First-principles data

Calculations on AgAuGa2Te2Se2 (C2) with r²SCAN+rVV10 yield a crystallographic density Dx of 6.58 g cm⁻³, an E_hull (compound itself excluded from the hull) of 78 meV/atom and a cohesive energy of 3.26 eV per atom.
With derived from a search for surface states (r²SCAN+rVV10), we obtain for Zn2SnSiN4 (Pc) (remark: may differ on a face or cut of like energy) a semi-local surface gap normalised to the bulk value, Eg,surf/Eg,bulk of 63 %.